With DFT (r2SCAN), we obtain for the (100) surface plane of Fe3Ni6Zn (P2_1/m) a γ_surf of 2.2 J/m^2. Calculations on the (010) surface plane of InAl2As3 (Cc) with DFT (r2SCAN) yield a γ_surf of 0.7 J/m^2. Calculations on the (123) surface plane of NdNiRu (Imma) with DFT (r2SCAN) yield a γ_surf of 1.6 J/m^2. Calculations on the (112) surface plane of LaMg6Ga2 (P4/mmm) with DFT (r2SCAN) yield a γ_surf of 0.8 J/m^2. With DFT (r2SCAN), we obtain for the (110) surface plane of spinel ZnGa2O4 (Fd-3m) a γ_surf of 1.7 J/m^2. Calculations on the (213) surface plane of SrRuO4 (I4_1/a) with DFT (r2SCAN) yield a γ_surf of 0.6 J/m^2. Calculations on the (001) surface plane of Ba5Ag2Au2 (Cmce) with DFT (r2SCAN) yield a γ_surf of 0.5 J/m^2. Calculations on the (211) surface of CaMg7Ga16Si8As32 (I-42m) with DFT (r2SCAN) (remark: perhaps lowered by a distortion) yield a γ_surf of 0.8 J/m^2. With DFT (r2SCAN), we obtain for the (010) surface plane of TlBi16Mg7O48 (Fmmm) a γ_surf of 1.0 J/m^2. Calculations on the (001) surface plane of HfTi3N (C2/m) with DFT (r2SCAN) yield a γ_surf of 2.4 J/m^2. Calculations on the (11-22) surface plane of Zr5Ir3 (P6_3/mcm) with DFT (r2SCAN) (remark: perhaps lowered by a distortion) yield a γ_surf of 1.8 J/m^2. Calculations on the (11-23) surface plane of Sm2Co5Ga2 (R-3m) with DFT (r2SCAN) yield a γ_surf of 1.6 J/m^2. With r²SCAN+rVV10, we obtain for the (110) surface plane of RbSeS4 (P-1) a γ_surf of 0.2 J/m^2. Calculations on the (118) surface of CdZn4O5 (I-4m2) with DFT (r2SCAN) yield a γ_surf of 1.2 J/m^2. Calculations on the (11-20) surface of Tc3Pd (P63/mmc) with DFT (r2SCAN) yield a γ_surf of 2.8 J/m^2. With r²SCAN+rVV10, we obtain for the (121) surface plane of RbSH (I4/m) a γ_surf of 0.3 J/m^2. With DFT (r2SCAN), we obtain for the (001) surface plane of Zr2Ag (I4/mmm) a γ_surf of 1.4 J/m^2. With DFT (r2SCAN), we obtain for the (10-17) surface plane of ZnMnTi2O6 (R3) a γ_surf of 0.9 J/m^2. Calculations on the (110) surface of MgNiIn4 (I4/mcm) (no spin) with DFT (r2SCAN) yield a γ_surf of 0.6 J/m^2. With DFT (r2SCAN), we obtain for the (121) surface plane of Li3W2N5 (I4_1) (remark: perhaps lowered by a distortion) a γ_surf of 1.0 J/m^2. With DFT (r2SCAN), we obtain for the (010) surface plane of CaHf2N3 (Pnma) a γ_surf of 1.1 J/m^2. With DFT (r2SCAN), we obtain for the (100) surface plane of Ag a γ_surf of 1.0 J/m^2. Experiment gives Ag (Fm-3m) a mean surface energy of 1.14 J/m² (crystal-vapor). Calculations on the (101) surface plane of Hf4TaN4 (I4/m) with DFT (LDA) yield a γ_surf of 2.9 J/m^2. With DFT (r2SCAN), we obtain for the (001) surface plane of Y2Pd4Zn3 (Cmce) a γ_surf of 1.4 J/m^2.